compound  case  method  remark  energy cost of removing a neutral H₂O group with both fragment and surface held rigid [eV]
rearranged form of bare monoclinic HfO2(001), then modified (added HCl: 11.4 per nm²)  recoil ejection of H2O from the surface, COM kick to H₂O along the outward normal, 1 O-Hf bond to slab, group's O at depth 2.31 Å from topmost atom, A_cell = 1.06 nm², T = 0 K  r2SCAN  not checked against measurements  1.81